r2SCAN run on monoclinic Zr3W3C5 (space group Cm, no. 8), (001) biaxial strain, ε = -2% finished: a = 5.415 angstrom, b = 9.363 angstrom, c lattice constant = 5.609 angstrom, mass density = 10.93 g/cm³, mean nearest-neighbour distance = 2.118 angstrom, minimum distance from C to its nearest neighbors = 2.043 angstrom
r2SCAN run on Ag2CeN2 (space group P-3m1), +1.2% biaxial strain in the (0001) plane finished: a = 3.674 angstrom, c lattice constant = 6.506 angstrom, mass density = 8.381 g/cm³, mean nearest-neighbour distance = 2.425 angstrom, minimum distance from N to its nearest neighbors = 2.413 angstrom, maximum distance from N to its first-shell neighbors = 2.442 angstrom
r2SCAN run on orthorhombic Rh5Al3 (space group Cmmm, no. 65), (001) biaxial strain, ε = -0.5% finished: a = 6.348 angstrom, b = 8.250 angstrom, c lattice constant = 4.111 angstrom, mass density = 9.186 g/cm³, mean nearest-neighbour distance = 2.561 angstrom, minimum distance from Al to its nearest neighbors = 2.505 angstrom
r2SCAN run on 4H-germanium carbide (space group P63mc, no. 186), under uniaxial strain of -3% in the [0001] direction finished: a = 3.235 angstrom, c lattice constant = 10.26 angstrom, mass density = 6.046 g/cm³, mean nearest-neighbour distance = 1.943 angstrom, minimum distance from C to its nearest neighbors = 1.937 angstrom, maximum distance from C to its first-shell neighbors = 1.970 angstrom
PBEsol run on Mn2S3 (space group R-3c), at 6 GPa finished: a = 5.608 angstrom, c lattice constant = 15.09 angstrom, mass density = 4.996 g/cm³, mean nearest-neighbour distance = 2.226 angstrom, minimum distance from S to its nearest neighbors = 2.226 angstrom, maximum distance from S to its first-shell neighbors = 2.273 angstrom
r2SCAN run on orthorhombic CSi4 (space group Imm2, no. 44), (001) biaxial strain, ε = +3% finished: a = 3.605 angstrom, b = 18.16 angstrom, c lattice constant = 4.937 angstrom, mass density = 2.556 g/cm³, mean nearest-neighbour distance = 2.076 angstrom, minimum distance from C to its nearest neighbors = 1.931 angstrom
r2SCAN run on orthorhombic Zr2MnIr2CuAl2 (space group Fmm2, no. 42), (100) biaxial strain, ε = +2.25% finished: a = 8.554 angstrom, b = 8.993 angstrom, c lattice constant = 12.95 angstrom, mass density = 9.862 g/cm³, mean nearest-neighbour distance = 2.647 angstrom, minimum distance from Ir to its nearest neighbors = 2.660 angstrom
r2SCAN run on Y5Nb2O12 (space group C2/m), +1% biaxial strain in the (001) plane finished: a = 12.47 angstrom, b = 5.921 angstrom, c lattice constant = 7.329 angstrom, mass density = 5.298 g/cm³, mean nearest-neighbour distance = 2.133 angstrom, minimum distance from Y to its nearest neighbors = 2.246 angstrom